Simulation summary

At the DFT (r2SCAN) level, MoW (#2) shows a W 5d partial density of states at the Fermi level per eV per W atom of 0.35 and a Mo 4d partial density of states at the Fermi level per eV per Mo atom of 0.42.
At the DFT (r2SCAN) level, TbAl2Si2 (P-3m1) shows an absorptive part ε2 of the interband dielectric function averaged from 800 to 2500 nm of 16.
According to r²SCAN+U, BiMnO4 (I41md) has a magnetic moment of 0.65 Bohr magnetons per atom.
At the DFT (r2SCAN) level, Pt5Co5Fe2 (#12) shows a Fe 3d orbital occupancy per atom of 6.5, a barycentre of the filled part of the Fe 3d band referenced to the Fermi energy of -3.63 eV, a Co 3d orbital occupancy per atom of 7.7, a barycentre of the filled part of the Co 3d band referenced to the Fermi energy of -2.81 eV, a Pt 5d orbital occupancy per atom of 9.0 and a barycentre of the filled part of the Pt 5d band referenced to the Fermi energy of -3.87 eV.
According to DFT (r2SCAN), MgFe2Al9 (P6/mmm) (remark: metallic, and in good metals electrons carry most of the heat) has a B/G ratio of 1.32, a longitudinal acoustic velocity of 6.89 km s⁻¹, a vt of 4.22 km s⁻¹, a Debye-averaged speed of sound of 4.66 km s⁻¹, a ΘD of 551 K and an amorphous limit of the lattice thermal conductivity of 1.3 W m-1 K-1.
At the DFT (r2SCAN) level, WNb5Ta6 (#71) shows a L* value of 74, a CIELAB a* of 3, a color parameter b* of -3 and a C* (CIELAB color) of 4.
At the r²SCAN+rVV10 level, Mg5CaSb4 (#164) shows an electron DOS mass mde of 1.4 m_e, a conduction-band effective DOS at 300 K of 4.3e+19 cm^-3, an energy offset of the second conduction band from the first of 0.32 eV, a mh* of 0.30 m_e, a hole DOS mass mdh of 0.43 m_e and an effective density of states for holes at T = 300 K of 7.1e+18 cm^-3.
According to r²SCAN+rVV10, AmKGeS4 (#4) has a local magnetic moment on Am of 5.88 μ_B.
At the r²SCAN+U level, MnTa3P6O24 (#1) shows a fully spin-polarised energy range at the top of the valence band of 1.08 eV and a spin splitting between the conduction band edges of 1.74 eV.
At the r²SCAN+rVV10 level, C6H6N2O (#14) shows a hole mass along the b-axis of 5.6 m_e, a valence-band hole effective mass at an angle of 3° to c of 6.3 m_e and a mh* (3° from a*) of 46 m_e.
At the DFT (r2SCAN) level, GaAu11Y (#12) shows an Y 4d partial density of states at the Fermi level per eV per Y atom of 0.74, an Au 5d partial density of states at the Fermi level per eV per Au atom of 0.088, a Ga 4s partial density of states at the Fermi level per eV per Ga atom of 0.088 and a Ga 4p partial density of states at the Fermi level per eV per Ga atom of 0.43.
According to DFT (r2SCAN), ZnPd2Y3 (#164) has a reflection dip wavelength λ_dip of 400 nm and a reflectance at the dip minimum of 27 %.
At the hybrid DFT (HSE06) level, Sc3SbO7 (#20) shows a computed E_gap of 5.22 eV.
At the DFT (r2SCAN) level, Ti6Nb2V (C2/m) shows a maximum integrated spin magnetization within an atomic sphere of 2.01 μ_B.
At the r²SCAN shifted to the HSE06 gap level, Li4K2SbP (#25) shows a refractive index extrapolated to infinite wavelength of 2.41, an ε∞ of 5.82, a n(589 nm) of 2.84, a birefringence in the long-wavelength limit of 0.057, a double refraction for 589 nm light of 0.281 and a direct-transition absorption onset at α = 1 × 10⁴ cm⁻¹ of 2.10 eV.
At the r²SCAN+rVV10 level, RbCsSe3 (#36) shows a rate of change of the band gap with pressure of 11.5 meV/GPa, a computed bandgap volume deformation potential αV of -0.19 eV, a computed volume deformation potential of the minimum direct band gap of -0.51 eV and an inverse volume compressibility of 16.6 GPa.
According to hybrid DFT (HSE06), tavorite lithium cobalt fluorosulfate has a computed E_gap of 4.95 eV.
At the DFT (r2SCAN) level, AgPd3Zr2 (#99) shows an imaginary part of the dielectric constant due to interband transitions at 0.5 eV of 32, an imaginary part of the dielectric constant due to interband transitions at 0.75 eV of 23, an imaginary part of the dielectric constant due to interband transitions at 1 eV of 23, an imaginary part of the dielectric constant due to interband transitions at 1.25 eV of 14, an imaginary part of the dielectric constant due to interband transitions at 1.5 eV of 10 and an imaginary part of the dielectric constant due to interband transitions at 2 eV of 12.
According to r²SCAN+rVV10, AuTeSe (P3m1) has an Au 5d orbital occupancy per atom of 9.5, a barycentre of the filled part of the Au 5d band referenced to the Fermi energy of -5.00 eV, a Te 5s orbital occupancy per atom of 1.9, a barycentre of the filled part of the Te 5s band referenced to the Fermi energy of -11.63 eV, a Te 5p orbital occupancy per atom of 4.0 and a barycentre of the filled part of the Te 5p band referenced to the Fermi energy of -3.65 eV.
At the DFT (r2SCAN) level, Fe11WY (#44) shows a mean Bader atomic volume of yttrium of 14.2 Å^3, a mean Bader atomic volume of tungsten of 16.9 Å^3 and a mean Bader atomic volume of iron of 13.0 Å^3.
According to r²SCAN shifted to the HSE06 gap, RuAgLi2Cl8 (#10) has an index of refraction at 589 nm for light polarized 44° from the c-axis of 0.18, a refractive index along the b axis at 589 nm of 0.98 and a refractive index n at 40° from [100] (λ = 589 nm) of 2.45.
According to DFT (r2SCAN), Ti3Se4 (#12) has a Ti 3d partial density of states at the Fermi level per eV per Ti atom of 0.82 and a Se 4p partial density of states at the Fermi level per eV per Se atom of 0.068.
According to r²SCAN+U, SrCrP2O8 (#12) has a bulk modulus K of 80 GPa.
At the DFT (r2SCAN) level, Zn3Co4V (#139) shows a plasma energy ħω_p of 2.40 eV, a Fermi velocity vF (rms) of 2.49 ×10⁵ m/s, a bulk resistivity × electron mean free path of 23.2 ×10⁻¹⁶ Ω m², a minimum unscreened plasma frequency of 1.56 eV, a max. plasma freq. of 2.73 eV and a ρ0λ along the best axis of 19.2 ×10⁻¹⁶ Ω m².
According to r²SCAN+rVV10, PtTe2 (Pnma) has a formation energy from the elements of -0.36 eV atom⁻¹. As measured, PtTe2 (P-3m1) has a formation enthalpy of -14 kcal/mol, or -0.202 eV/atom (298 K).
At the hybrid DFT (HSE06) level, Sc4C3 (#220) shows a computed minimum direct band gap of 1.01 eV and a computed fundamental gap including spin–orbit effects of 1.01 eV.
According to DFT (r2SCAN), Pt5RhMn2 (#55) has a V/N of 14.7 Å³ per atom.
At the DFT (r2SCAN) level, Ni3Fe (#187) shows a reflectance at 450 nm of 62 %, a reflectance at 550 nm of 67 %, a reflectance at 633 nm of 70 % and a reflectance at 650 nm of 70 %.
According to DFT (r2SCAN), SnGaNi4 (#26) has a bandwidth of hyperbolic dispersion of 0.00 eV and an absorptive part ε2 of the interband dielectric function averaged from 800 to 2500 nm of 51.
At the DFT (r2SCAN) level, HoLi2SbS4 (#10) shows a dNN(Li–S) of 2.70 angstrom, a dNN(Ho–S) of 2.72 angstrom and a dNN(Sb–S) of 2.74 angstrom.
At the DFT (r2SCAN) level, IrHg2Li2O6 (#12) shows a dNN(Ir–O) of 1.81 angstrom, a dNN(Hg–O) of 2.00 angstrom and a dNN(Li–O) of 2.04 angstrom.
At the DFT (r2SCAN) level, MnAu6Al (I4/mmm) shows a Mn 3d orbital occupancy per atom of 5.5, a barycentre of the filled part of the Mn 3d band referenced to the Fermi energy of -3.37 eV, an Au 5d orbital occupancy per atom of 9.7, a barycentre of the filled part of the Au 5d band referenced to the Fermi energy of -4.75 eV, an Al 3p orbital occupancy per atom of 2.6 and a barycentre of the filled part of the Al 3p band referenced to the Fermi energy of -4.51 eV.